Calculated properties

| Compound | Space group | Case | Method | Remark | Result |
|---|---|---|---|---|---|
| monoclinic pentamolybdenum trisilicide (Mo₅Si₃) | C2/c | hafnium atom occupying a molybdenum lattice site (15-fold site), on 1 of 20 sublattice sites | r2SCAN+D3(BJ) | - | mean density of states in a window of roughly ±0.4 eV centred on E_F 0.555 states/eV per atom |
| trigonal BaMnPtO₆(11-20) slab | P312 | 7.7 Å thin film | HISS | doubtful: the run may have ended in a false, metastable or unconverged electronic or spin state | magnetic moment per atom 0.26 Bohr magnetons per atom |
| tetragonal Ga₂Se₂Te | I4₁md | phosphorus atom occupying a selenium lattice site, on 1 of 12 sublattice sites | r2SCAN | - | calculated max. energy gap near E_F 1.789 eV; calculated energy separation between the highest filled and lowest empty states 0.000 eV |
| TiCoNi₂Al₂ | - | (010) film, slab thickness of about 12 Å, indexed in the ordered cell, Al atoms nearest the surface replaced with Si | r2SCAN | - | mean density of states in a window of roughly ±0.2 eV centred on E_F 0.584 states/eV per atom |